Simulation summary

Q: What does r2SCAN+U give for Ra2NbMoO6 (Fm-3m)?
A: The field gradient Vzz (Mo) is -0.104 ×10²¹ V/m², the field gradient's asymmetry (Mo) is 0.00, the quadrupole coupling size (Mo) is 0.055 MHz, the highest NQR line (Mo) is 0.017 MHz, the field gradient Vzz (O) is 3.81 ×10²¹ V/m² and the field gradient's asymmetry (O) is 0.06.

Q: What does r2SCAN meta-GGA give for YAg2SnSe4 (#10)?
A: The field gradient Vzz (Y) is 1.49 ×10²¹ V/m², the field gradient's asymmetry (Y) is 0.48, the field gradient Vzz (Sn) is 1.05 ×10²¹ V/m² and the field gradient's asymmetry (Sn) is 0.97.

Task: estimate the r2SCAN+rVV10 result for Li2PaBr6 (#162).
Answer: field gradient Vzz (Li) 0.00 ×10²¹ V/m², field gradient Vzz (Br) 3.96 ×10²¹ V/m², field gradient's asymmetry (Br) 0.32, quadrupole coupling size (Br) 29.6 MHz and highest NQR line (Br) 15.0 MHz

Task: estimate the r2SCAN+rVV10 result for Cs3HF2 (#139).
Answer: field gradient Vzz (H) -0.01 ×10²¹ V/m², field gradient's asymmetry (H) 0.00, quadrupole coupling size (H) 0.0007 MHz, highest NQR line (H) 0.0005 MHz, field gradient Vzz (F) -0.152 ×10²¹ V/m² and field gradient's asymmetry (F) 0.00